Computed values

Task: estimate the r2SCAN+rVV10 result for tetragonal WSi2(101)/tetragonal CuGaS2(110) (remark: this method failed a lab check: work of separation).
Answer: work per unit area to separate the interface into two free surfaces 1.40 J m⁻²

Task: estimate the r2SCAN+rVV10 result for Ir(111) on MgAl2O4(001) (spinel structure) (remark: this method failed a lab check: a work of adhesion's change between two substrates).
Answer: reversible work per unit area to separate the interface into two free surfaces 0.80 J m⁻², work of adhesion (lesser of the work of separation and twice the metal surface energy) 0.80 J m⁻² and θ_c 136 degrees

Task: estimate the r2SCAN+rVV10 result for Cmcm CaTi2O4(001) on P42/mnm RuO2(110).
Answer: work per unit area to separate the interface into two free surfaces 2.22 J m⁻², minimum distance across the interface d_min 2.18 Å and contact potential difference (CPD) -3.01 eV

Q: What does r2SCAN+rVV10 give for C15 HfMo2(111)/fcc Au(111)?
A: The work per unit area to separate the interface into two free surfaces is 4.14 J m⁻², the minimum distance across the interface d_min is 2.66 Å and the contact potential difference (CPD) is -0.38 eV.

Q: What does r2SCAN+rVV10 give for trigonal CaZn2P2(0001)/cubic GaP(111)B?
A: The work per unit area to separate the interface into two free surfaces is 1.30 J m⁻², the minimum distance across the interface d_min is 2.25 Å and the dipole-induced potential shift at the interface is 0.08 eV.

Task: estimate the r2SCAN+rVV10 result for hexagonal WB2(0001)/rhombohedral CaSnF6(01-12) (remark: this method failed a lab check: work of separation).
Answer: work per unit area to separate the interface into two free surfaces 1.72 J m⁻²

Q: What does r2SCAN+rVV10 give for tetragonal Na2HgO2(001)/tetragonal Cu2CdSiTe4(110)?
A: The work per unit area to separate the interface into two free surfaces is 0.29 J m⁻², the minimum distance across the interface d_min is 1.88 Å and the dipole-induced potential shift at the interface is -1.46 eV.

Q: What does r2SCAN+rVV10 give for I41/amd Sn(100) on Pmn21 Te2SO7(110) (remark: this method failed a lab check: work of separation)?
A: The work per unit area to separate the interface into two free surfaces is 0.55 J m⁻².

Q: What does r2SCAN+rVV10 give for orthorhombic Bi2S3(100)/tetragonal BaSrTi2O6(100) [perovskite (110)]?
A: The work per unit area to separate the interface into two free surfaces is 0.11 J m⁻², the minimum distance across the interface d_min is 1.62 Å and the dipole-induced potential shift at the interface is 0.30 eV.

Q: What does r2SCAN+rVV10 give for cubic Ni3Ge(110)/cubic ErNiSb(110) (remark: this method failed a lab check: work of separation)?
A: The work per unit area to separate the interface into two free surfaces is 3.33 J m⁻².

Q: What does r2SCAN+rVV10 give for wurtz-stannite Cu2MgSiS4(010)/tetragonal InGaSb2(100) [zincblende (110)]?
A: The work per unit area to separate the interface into two free surfaces is 0.56 J m⁻², the minimum distance across the interface d_min is 2.59 Å and the dipole-induced potential shift at the interface is 0.13 eV.

Q: What does r2SCAN+rVV10 give for orthorhombic PtGe2(110)/cubic Nb3Sn(110)?
A: The work per unit area to separate the interface into two free surfaces is 4.38 J m⁻², the minimum distance across the interface d_min is 2.54 Å and the contact potential difference (CPD) is 0.86 eV.

Task: estimate the r2SCAN+rVV10 result for I-42d CdGeAs2(110) on P-4m2 InGaP2(112) [zincblende (110)].
Answer: reversible work per unit area to separate the interface into two free surfaces 1.52 J m⁻², closest atomic contact across the interface 2.37 Å and dipole-induced energy shift at the interface -0.10 eV

Task: estimate the r2SCAN+rVV10 result for cubic LaRu2(111)/cubic Cu3Au(111).
Answer: work per unit area to separate the interface into two free surfaces 2.62 J m⁻², minimum distance across the interface d_min 2.68 Å and contact potential difference (CPD) -2.23 eV

Q: What does r2SCAN+rVV10 give for perovskite CaSnO3(001)/perovskite YScO3(001)?
A: The work per unit area to separate the interface into two free surfaces is 3.43 J m⁻², the minimum distance across the interface d_min is 2.06 Å and the dipole-induced potential shift at the interface is 0.15 eV.

Q: What does r2SCAN+rVV10 give for P63/mmc AuSn(10-10) on Pm-3m LaMg(100)?
A: The work per unit area to separate the interface into two free surfaces is 2.46 J m⁻², the minimum distance across the interface d_min is 2.88 Å and the contact potential difference (CPD) is 1.83 eV.

Q: What does r2SCAN+rVV10 give for hexagonal WN(0001)/hexagonal Cd(0001)?
A: The work per unit area to separate the interface into two free surfaces is 3.46 J m⁻², the minimum distance across the interface d_min is 2.95 Å and the contact potential difference (CPD) is 1.31 eV.

Task: estimate the r2SCAN+rVV10 result for Fm-3m Rh2P(111) on Pnma GeSe(100) (remark: this method failed a lab check: work of separation).
Answer: work per unit area to separate the interface into two free surfaces 1.28 J m⁻²

Q: What does r2SCAN+rVV10 give for cubic NiAl(111)/corundum-type Mg4Nb2O9(0001) (remark: this method failed a lab check: work of separation)?
A: The work per unit area to separate the interface into two free surfaces is 1.00 J m⁻².

Q: What does r2SCAN+rVV10 give for tetragonal MnIr(110)/orthorhombic NiGe(101)?
A: The work per unit area to separate the interface into two free surfaces is 4.06 J m⁻², the minimum distance across the interface d_min is 2.43 Å and the contact potential difference (CPD) is -0.12 eV.

Task: estimate the r2SCAN+rVV10 result for ferroelectric orthorhombic ZrO2(100)/scheelite-type ZrGeO4(001).
Answer: work per unit area to separate the interface into two free surfaces 3.08 J m⁻², minimum distance across the interface d_min 2.14 Å and dipole-induced potential shift at the interface 0.06 eV

Task: estimate the r2SCAN+rVV10 result for cubic LaSn3(100)/orthorhombic Zr2Se(010).
Answer: work per unit area to separate the interface into two free surfaces 2.22 J m⁻², minimum distance across the interface d_min 2.90 Å and contact potential difference (CPD) 0.77 eV

Task: estimate the r2SCAN+rVV10 result for hexagonal GaN(11-20)/trigonal BaSb2O6(10-12).
Answer: work per unit area to separate the interface into two free surfaces 1.51 J m⁻², minimum distance across the interface d_min 1.94 Å and dipole-induced potential shift at the interface 0.63 eV

Task: estimate the r2SCAN+rVV10 result for the interface between TiAl(101) and TiSi-ended Mn5Si3-type Ti5Si3(0001).
Answer: reversible work per unit area to separate the interface into two free surfaces 3.46 J m⁻², work of adhesion (lesser of the work of separation and twice the metal surface energy) 3.46 J m⁻², θ_c 46 degrees and interface spacing 2.08 Å

Q: What does r2SCAN+rVV10 give for cubic Pd3Sn(100)/orthorhombic LaRh(010)?
A: The work per unit area to separate the interface into two free surfaces is 3.15 J m⁻², the minimum distance across the interface d_min is 2.93 Å and the contact potential difference (CPD) is 2.11 eV.

Task: estimate the r2SCAN+rVV10 result for fluorite-type NiSi2(111)/orthorhombic CuTe(001).
Answer: work per unit area to separate the interface into two free surfaces 0.48 J m⁻², minimum distance across the interface d_min 2.77 Å and contact potential difference (CPD) 0.02 eV

Q: What does r2SCAN+rVV10 give for F-43m ZnTe(110) on F-43m SiGe(110)?
A: The work per unit area to separate the interface into two free surfaces is 1.14 J m⁻², the minimum distance across the interface d_min is 2.36 Å and the dipole-induced potential shift at the interface is -0.57 eV.

Q: What does r2SCAN+rVV10 give for trigonal Sb2Te(0001)/trigonal SrMg2N2(0001) (remark: this method failed a lab check: work of separation)?
A: The work per unit area to separate the interface into two free surfaces is 0.50 J m⁻².

Task: estimate the r2SCAN+rVV10 result for the interface between Ag(001) and Al-ended 211 MAX-type Ti2AlC(0001).
Answer: reversible work per unit area to separate the interface into two free surfaces 2.21 J m⁻², work of adhesion (lesser of the work of separation and twice the metal surface energy) 2.21 J m⁻², θ_c 45 degrees and interface spacing 2.00 Å

Task: estimate the r2SCAN+rVV10 result for rhombohedral NaHoS2(10-14)/rhombohedral CdCN2(01-12).
Answer: work per unit area to separate the interface into two free surfaces 0.68 J m⁻², minimum distance across the interface d_min 2.42 Å and dipole-induced potential shift at the interface 0.26 eV

Task: estimate the r2SCAN+rVV10 result for antifluorite Mg2Si(111)/hexagonal WSe2(0001).
Answer: work per unit area to separate the interface into two free surfaces 0.43 J m⁻², minimum distance across the interface d_min 2.81 Å and dipole-induced potential shift at the interface -0.89 eV

Task: estimate the r2SCAN+rVV10 result for tetragonal W5Si3(100)/cubic V3Sn(100).
Answer: work per unit area to separate the interface into two free surfaces 3.31 J m⁻², minimum distance across the interface d_min 2.32 Å and contact potential difference (CPD) 0.81 eV